DFT results

formula  symmetry  theory  mean atomic volume [Å³/atom]
LiVB4  P6/mmm  DFT-r2SCAN  8.4
GaAlF6  Imma  DFT-r2SCAN  14.9
Re3SnSbAs5  Cmce  r2SCAN+rVV10  17.9
InGaAl2Sb4  R3m  r2SCAN+rVV10  30.3